## IMnO$_2$Sr in No. 63
r2SCAN+U results
maximum phonon frequency: 679 cm-1
ω$_{LO}$,max at Γ: 670 cm-1
average phonon frequency: 264 cm-1
Debye temperature from the mean phonon frequency: 506 K
largest gap in the phonon spectrum: 72 cm-1
zero-point energy (ZPE): 49.1 meV/atom